compound  space group  system  observed  functional  remark  EA [eV]
SrCaTe2  P4/mmm  (110) surface, 9.7 Å film  -  LDA  -  2.98
CaZrS3  Pnma  (010) surface, 5.5 Å film  -  r²SCAN+D3(BJ)  -  4.29
iron pyrite (FeS2)  -  (001) face, slab thickness = 8.0 Å  -  PW91  doubtful  4.43
rhombohedral BiSbSe3  R3m, no. 160  atomically thin sheet, number of layers: 3  -  r²SCAN  doubtful  4.90
KInS2  I-42d  (110) surface, 7.6 Å film  -  HSE06@PBE  -  2.61
Al2O3  -  thin (0001)-oriented layer, ca. 9 Å thick, outermost aluminum exchanged for indium  -  AM05  -  2.21
AlN  -  (10-10) face, slab thickness = 10.8 Å  AlN (P63mc): electron affinity 1.9 eV  PBEsol+D3(BJ)  -  3.08
ordered TiSe0.5S1.5  -  atomically thin sheet  -  GGA-PBEsol  -  5.94
HfSnS2Se2  P2/m  sheet, 1 layer  -  r²SCAN+rVV10  -  6.20
trigonal WSSe  P-3m1, no. 164  atomically thin sheet, 1 ML  -  LDA  doubtful  3.87
orthorhombic ordered Zr0.25Hf0.75O2  Cmmm, no. 65  (010) face, slab thickness = 6.9 Å  -  GGA-PBE  -  3.67
rhombohedral BiI3  -  atomically thin sheet, 1 ML  -  LDA  -  4.23